Simulation summary

crystal  symmetry  system  functional  result
alpha-titanium aluminum carbide 312  -  -  vdW-DF-cx  volume 12.6 Å³ per atom
La2Pd4Al3Si  P-4m2  +2.4% biaxial strain in the (100) plane  r2SCAN+SOC  electronic density of states near the Fermi level (within about 0.2 eV) 0.592 states/eV per atom; elastic strain energy 11.20 meV per atom; avg. in-plane stress (+ = tension) 3.886 GPa
Sr9Cd4Bi9  Pbam  +2% (010) biaxial strain  HISS  computed E_gap 0.00 eV
Ba2ZnAg3Sn4  P-4m2  -  PET-OMat-S (machine-learned potential)  ΔE_f -0.41 eV per atom